DFT results

Calculations on a 4-atom Pd cluster on Rh(111) (unreacted with the surface) with RPBE (remark: the same calculation in r2SCAN+rVV10 missed its lab check; a larger cell may hold a lower, longer shape) yield a flat-lying to heaped or upright conversion energy of 1.02 eV.

Calculations on interstitial Au in As2Se3 (space group C2/m) with r²SCAN+rVV10 yield a d_NN(Au–Se) at q = +1 of 2.42 Å and a d_NN(Au–Se) at q = -1 of 2.46 Å.

Calculations on an O atom (bonded to 3 In and 1 Zn; 3.29 Å from the defect) at an O vacancy holding one H (charge +1; as H on metal; the missing O was bonded to 3 In; nearest metals In at 2.1 Å, In at 2.2 Å, In at 2.2 Å, In at 3.0 Å and In at 3.5 Å) in amorphous 4:1:1 indium-gallium-zinc oxide with r2SCAN meta-GGA (remark: not checked against measurements; a learned potential made the glass; without the cell's charged background, about 0.2 eV higher per unit of positive charge; with the core hole its sign may differ) yield an initial-state O 1s core-level shift (CLS) from the mean O binding energy in the defect-free film of 0.38 eV and a change in the atom's initial-state O 1s binding energy on introducing the defect of 0.09 eV.

With HSE06 hybrid DFT, we obtain for a nickel atom occupying a silicon lattice site (NiSi) in Si2N2O (space group Cmc2_1, orthorhombic) (charge -1, spin 3/2, about C1 symmetry, nucleus: Ni with 1 O at 1.78 Å and 3 N at 1.87 to 1.88 Å, part of the defect and with the most spin) a Voronoi atomic spin population ρ of 2.069 electrons, a site-projected net spin of s character (PAW sphere) of 0.001 electrons, a spin-up minus spin-down p occupation in the atom's PAW sphere of 0.049 electrons and an atomic d spin population ρ_d (PAW sphere) of 1.950 electrons.

With rev-vdW-DF2, we obtain for CHOH* → COH* + H* on η2-CuAl(001) (Al/Cu-terminated, axis convention b < c < a) a r(C···H) of the scissile bond in the transition structure of 1.92 Å, a magnitude of the TS imaginary frequency with the slab atoms held fixed of 700 cm⁻¹, a total net Bader charge of the adsorbed species in the TS geometry of -1.53 e and a change in forward activation energy on including zero-point energy of -0.16 eV.

With LAK on r²SCAN geometries, we obtain for an In atom (bonded to 6 O; 3.86 Å from the defect) at an O vacancy holding one H (charge +1; as H on metal; the missing O was bonded to 1 In and 2 Ga; nearest metals Ga at 1.9 Å, Ga at 2.2 Å, In at 2.8 Å, In at 3.4 Å and In at 3.5 Å) in amorphous In-Ga-Zn oxide (In:Ga:Zn = 3:1:1) (remark: such values missed their lab check, which had only other elements; a learned potential made the glass) a nuclear quadrupole interaction constant C_Q(¹¹⁵In) of -191 MHz.

With DD-PBE0 on HSE06 geometries, we obtain for Ge on Al's site next to Ge on Al's site in α-Al2O3 (space group R-3c) (charge -1, spin 1/2, about C1 symmetry, nucleus: Ge with 6 O at 1.90 to 2.14 Å, part of the defect and with the most spin) (remark: this charge is never the stable one; the isotropic part lacks core polarization) an isotropic component of the germanium-73 hyperfine tensor of -1549 MHz and a ⁷³Ge dipolar hyperfine constant T (A∥ = a_iso + 2T) of -3.17 MHz.

Calculations on a Zn atom (bonded to 4 O; 3.41 Å from the defect) at an O vacancy holding one H (charge -1; as H on metal; the missing O was bonded to 2 Ga and 2 Zn; nearest metals Ga at 1.6 Å, Ga at 2.1 Å, Zn at 2.4 Å, Zn at 3.3 Å and Zn at 3.4 Å) in amorphous Ga-Zn-O with Ga:Zn = 2:1 with HSE06 on r²SCAN geometries (remark: such values missed their lab check; a learned potential made the glass; metals trap two of the electrons; includes a lasting rearrangement of the glass) yield a ⁶⁷Zn NQCC (C_Q) of 18.9 MHz.

Calculations on the band of the Al-N stretch of NH2 bonded to Al (4 modes per cell) at the reacting site after the step N-H* + N-Hf(NH2)3* → (N)2Hf(NH2)2* + NH3 (earlier: HfCl4 binds at N-H and loses Cl as HCl, then NH3 replaces the grafted group's Cl with NH2, releasing HCl (three times)) on (10-10) surface of AlN with one NH2 group bonded to each outermost aluminum and one hydrogen atom to each outermost nitrogen (0.9 nm² per periodic cell) with r²SCAN+rVV10 (remark: the product may have lower forms) yield a harmonic band position averaged over modes with intensities as weights of 749 cm⁻¹ and a harmonic frequency with H replaced by D of 718 cm⁻¹.

With HSE06 on r²SCAN geometries, we obtain for an O atom (bonded to 1 In and 2 Zn; to 2 In and 2 Zn without the defect; 2.34 Å from the defect) at interstitial H (charge -1; as a hydroxyl; nearest metals Ga at 2.4 Å, Zn at 2.5 Å, In at 2.6 Å, Zn at 2.8 Å and Zn at 2.8 Å) in amorphous 1:3:2 indium-gallium-zinc oxide (remark: such values missed their lab check; a learned potential made the glass; metals trap two of the electrons, and in HSE06 such forms are almost never as stable as charge +1) an electric quadrupole coupling constant C_Q of the O-17 nucleus of 5.43 MHz.

With r²SCAN on HSE06 geometries, we obtain for the indium-lutetium pair (InHf–LuHf) in monoclinic HfO2 (charge -1, spin 1/2, about C1 symmetry, nucleus: O with 3 Hf at 2.05 to 2.15 Å, 2.65 Å from the atom with the most spin) (remark: this charge is never the stable one; in a test radical the isotropic part was over 25% off the all-electron value) an isotropic ¹⁷O HFCC of -19.5 MHz and a ¹⁷O anisotropic hfi parameter (A∥ − a)/2 of -16.9 MHz.

With r²SCAN on r²SCAN+rVV10 geometries, we obtain for a Cl atom (bonded to P; one of 3 alike) of intact adsorbed PCl3 on bare TiSi2 (001) substrate (C54 phase) (θ = 0.64 nm⁻²) (remark: the thin slab distorts; the surface is metastable, as it has a lower form; at best metastable, as a reacted form is lower) a ground-state Bader charge of Cl of -0.55 e, a Bader charge on core-ionised Cl, counting the hole's positive charge of 0.01 e and an adsorbate Bader electron gain in the core-hole state (overstates charge transfer) of 0.79.

With RPBE//rev-vdW-DF2, we obtain for the reaction Ta(CH3)3Cl2* → Ta(CH3)3Cl* + Cl* on Al-terminated Al3Ta(110) precovered with 17.9 Ta per nm² (1.4 nm² cell) (remark: it binds differently on the clean surface) a change in transition-state energy from the clean surface, with both energies relative to the gas of -4.16 eV.

Calculations on an ordered monolayer of the alcohol C8H18O (R-OH → RO* + ½ H2, R = octyl) on bare Ta(110) substrate (3.72 × 10¹⁴ molecules/cm², 2 per cell) with r²SCAN+rVV10 on rev-vdW-DF2 geometries (remark: not checked against measurements) yield a reaction energy per molecule relative to the uncoated surface and gas-phase molecules (negative = favorable) of -3.01 eV and a φ (uncoated substrate) of 5.01 eV.

Calculations on an iridium atom occupying a lanthanum lattice site (IrLa) in hexagonal La2O3 (space group P-3m1, trigonal) with DD-RSH-CAM (remark: this charge state isn't settled) yield a d_NN(Ir–O) at q = -1 of 1.97 Å, an Ir off-site displacement, q = -1 of 1.19 Å, a d_NN(Ir–O) at q = -2 of 2.06 Å, an Ir off-site displacement, q = -2 of 1.27 Å, a d_NN(Ir–O) at q = -4 of 2.04 Å and an Ir off-site displacement, q = -4 of 1.33 Å.

Calculations on an ordered monolayer of the sulfonic acid C4H10O3S (R-SO3H → RSO3* + H*, R = butyl, H* on a surface anion) on pristine (10-10) surface of wurtzite ZnO with rev-vdW-DF2 (remark: not checked against measurements; a small difference, which magnifies errors) yield a differential reaction energy per molecule from 2.39 to 2.98 molecules/nm² (negative = favorable) of -3.3 eV and a differential reaction energy per molecule from 2.98 to 3.98 molecules/nm² (negative = favorable) of -1.8 eV.

With r²SCAN+rVV10, we obtain for the band of the bend of OH bonded to Hf and Sn (mixed with the bend of OH bonded to Si; the higher in wavenumber of 2 such; one mode per cell) at the reacting site after the step Sn-O-H* + HfCl4 → Sn-O-HfCl3* + HCl (earlier: SnCl4 binds at O-H and loses Cl as HCl, then H2O replaces the grafted group's Cl with OH, releasing HCl (three times)) on Q³ α-cristobalite SiO2(101) surface (4.9 SiOH nm⁻²) (1.6 nm² per periodic cell) (remark: the product may have lower forms) an assigned motion's contribution to the vibrational band of 49 %.

Calculations on an In atom (bonded to 5 O at 2.06 to 2.17 Å) in amorphous In-Zn-O with In:Zn = 1:1 (quenched structure 7, no defects) with r²SCAN with semicore states (remark: such values missed their lab check, which had only other elements; a learned potential made the glass) yield a nuclear quadrupole interaction constant C_Q(¹¹⁵In) of -243 MHz.

Calculations on transfer of a N(CH3)2 ligand from adsorbed Al(N(CH3)2)2(Cp) to the Al-terminated NiAl(100) surface, leaving Al(N(CH3)2)(Cp)* with RPBE//rev-vdW-DF2 yield a transition-state energy referenced to the vapor-phase reactant of -1.21 eV.

Calculations on V_Ga near the HfO2/GaN(0001) interface (GaN side of interface 2, the N-face (000-1) of GaN facing HfO2, 4.2 Å in, 4 N neighbours) with HSE06 hybrid DFT (remark: one site in one model; this method missed its lab check) yield an isotropic N-14 hyperfine coupling constant of the atom with the largest spin density, charge state 0 of 12.0 MHz.

Calculations on a nickel atom occupying a silicon lattice site (NiSi) in zinc-blende Si0.5Ge0.5 (an ordered alloy, charge -2, spin 1, about C3v symmetry, nucleus: Si with 4 Ge at 2.40 to 2.41 Å, 3.87 Å from the atom with the most spin, mean of 6 alike) with HSE06 hybrid DFT (remark: the isotropic part lacks core polarization) yield a smallest-magnitude principal value of the ²⁹Si hyperfine tensor of -12.0 MHz, a ²⁹Si A-tensor principal component of second-largest magnitude of -12.5 MHz and a ²⁹Si A-tensor eigenvalue of greatest magnitude of -16.1 MHz.

Calculations on Be on Si's site next to interstitial O in 4H-SiC (space group P63mc) (4H polytype, charge -1, Cs symmetry, atom: the defect's Be, with 1 O and 3 C as neighbours) with r2SCAN meta-GGA yield an on-site force constant along the stiffest axis (all other atoms fixed) of 13.3 eV/Å², an on-site IFC (intermediate axis, other atoms fixed) of 10.9 eV/Å² and a minimum principal value of the onsite force-constant tensor Φ_ii (all other atoms clamped) of 7.91 eV/Å².

Calculations on aluminum at an interstitial site (Al_i) in GaN (gallium nitride) (charge state +3) with HSE06 (partly with r²SCAN force constants) + T-matrix (remark: not checked against measurements; the defect's scattering is probably a little low; a charged defect's resonance can depend on the cell's size) yield a minimum resonant phonon-scattering frequency, sharp or broad, from the phase shifts δ(ω) of 3.3 THz.

Calculations on an O atom (neighbours Ga at 1.82 Å (which has 4 O), Ga at 1.88 Å (4 O), In at 2.28 Å (6 O); 2.59 Å from the defect) at an O vacancy (charge 0; the missing O was bonded to 2 In and 1 Ga; nearest metals In at 1.7 Å, In at 2.1 Å, Ga at 2.4 Å, Ga at 3.1 Å and Ga at 3.4 Å) in a-InGaZnO4 model prepared by cooling at 270 K/ps (broadened by 1 eV, energy scale aligned to the experimental peak of ZnO) with LAK with a full core hole on r²SCAN geometries (remark: not checked against measurements; a learned potential made the glass; the structure isn't a minimum in HSE06) yield an O K-edge XANES peak height (absolute cross section, peak 1 of 3) of 1.35 Mb, a σ_peak (O K-edge, 2nd of 3 peaks) of 0.60 Mb and an oxygen K-edge X-ray absorption cross section at peak 3 of 3 of 0.35 Mb.